First-principles data

- MnP-type MoAs (Pnma), (001) surface, 12.8 Å film: DFT (PBE) work function 4.6 eV
- AuCuSn2 (Imm2): DFT (PBEsol) lattice constant a 4.270 Å, unit-cell parameter b 10.53 Å, unit cell dimension c 7.287 Å, density 10.10 g/cc, mean nearest-neighbor separation 2.642 Å, separation of the closest pair of atoms 2.472 Å
- ScZnAlO₄ (R3m, No. 160), In substitutional on Zn, at a (0001) biaxial strain of -3% (ordered structure's axes), site fraction 1/4: DFT (PBEsol) (remark: doubtful) M_tot per cell 0.125 μ_B, max. atomic spin moment m_s 0.011 μ_B
- V₂TaNbO₈ (Immm, No. 71): DFT (PBE) average distance between Ta and its 6 nearest neighbours 2.006 Å
- CsKAg₄Cl₄IBr (Pm, No. 6): DFT (PBEsol) (remark: doubtful) hole effective mass m_h* harmonically averaged over directions 2.277 mₑ
- Ir2P (Fm-3m), (111) surface, 9.7 Å film: DFT (PBE) E_surf 1.8 J m-2
- (100) Fe₂CoNi surface (I4̄m2, No. 119), 5.3 Å thick layer: DFT (PBE) density of electronic states g(E) within roughly 0.2 eV on either side of the Fermi level 1.125 states/eV per atom, spin polarisation in the vicinity of the Fermi level -64.67 %, max. atomic spin moment m_s 2.947 μ_B
- HfNF (Pmn2₁, No. 31): SevenNet-0 (machine-learned potential) ΔH_f -2.5 eV atom⁻¹
- SnSi9 (Cm), neutral Sn-on-Si antisite (site 1 of 9), 30-atom cell: DFT (r2SCAN) mean outward relaxation of the nearest neighbours around the defect 0.172 Å, maximum change in position of a host atom 0.214 Å
- (0001) phenacite-type Ge₃N₄ surface, 4.7 Å thick layer: DFT (LDA) electron affinity χ 6.0 eV
- MgSnSTe (R3m), As substituting for S, 1 in 13: DFT (LDA) substitution energy E_sub 1.4 eV
- BiSbTe₃, neutral Bi-on-Sb antisite in a sheet, supercell of 20 atoms: DFT (PBE) ionization potential (IP) 5.2 eV
- (110) MgLuLi₂ surface (Fm3̄m, No. 225), 12.5 Å thick layer: DFT (PBE) mean nearest-neighbor separation 2.978 Å, geometric slab thickness excluding atomic radii 11.20 Å, separation of the closest pair of atoms 2.833 Å
- Si₇Ge (Cm, No. 8), Ga substitutional on Ge, substituted fraction x = 1/4: DFT (r2SCAN) (remark: doubtful: it includes the strain energy of another functional's geometry) substitution energy E_sub 0.5 eV
- LiBiI4 (Imma): PBE+D3(BJ) (remark: doubtful: it includes the strain energy of another functional's geometry) ΔH_f -1.0 eV atom⁻¹
- (101̄0) InGaS₃ surface (R32, No. 155), 7.4 Å thick layer: vdW-DF-cx electron affinity χ 4.7 eV
- (110) chalcopyrite GaAlP₂ surface, 7.7 Å thick layer: DFT (PBEsol) mean nearest-neighbor separation 2.332 Å, geometric slab thickness excluding atomic radii 6.219 Å, separation of the closest pair of atoms 2.321 Å
- SnGe (Pmm2, No. 25): DFT (PBE) lattice constant a 4.384 Å, unit-cell parameter b 4.391 Å, unit cell dimension c 12.44 Å, density 5.307 g/cc, mean nearest-neighbor separation 2.659 Å, minimum pair distance r_min (H atoms omitted) 2.580 Å
- Mo₃GeSi₅ (Fmm2, No. 42), neutral Mo vacancy (next to 1 Ge and 9 Si), supercell of 27 atoms: DFT (PBEsol) (remark: doubtful: the average over energy may be far from the value at the Fermi level itself, and can even change the other way) density of electronic states g(E) within roughly 0.4 eV on either side of the Fermi level 0.157 states/eV per atom
- K₂WO₄ (P1̄, No. 2): HSE06@PBE computed largest spacing between adjacent energy levels near the Fermi level 6.176 eV, computed energy separation between the highest filled and lowest empty states 6.176 eV
- (100) B11 TiAg surface, 7.3 Å thick layer: DFT (PBE) mean nearest-neighbor separation 2.780 Å, geometric slab thickness excluding atomic radii 5.915 Å, separation of the closest pair of atoms 2.661 Å
- InGaTe₂ (P6₃mc, No. 186): r2SCAN+D3(BJ)-ATM hole effective mass m_h* harmonically averaged over directions 0.203 mₑ
- CuO, Bi substitutional on Cu in a sheet, dopant: Bi, 5.56%: DFT (PBEsol) geometric thickness (center to center of the outermost atoms) 1.746 Å, average bond length at the dopant site (4 nearest neighbors) 2.209 Å, relative variation of the area per atom 0.610 %
- Ge₃SnSi₂N₈ (Pm, No. 6): PBEsol+D3 (remark: doubtful) hole effective mass m_h* harmonically averaged over directions 1.756 mₑ